First-principles data

With DFT-PBEsol, we obtain for Ag3 Pd1(100) surface (Pmmn) (d_slab = 11.6 Å) a near-Fermi-level density of states (DOS, window half-width ≈ 0.2 eV) of 0.274 states/eV per atom.
Calculations on Cu1 Nb2 Zn3(10-10) surface (P6_3/mmc) (d_slab = 13.0 Å) with DFT-PBEsol yield a near-Fermi-level density of states (DOS, window half-width ≈ 0.2 eV) of 0.705 states/eV per atom.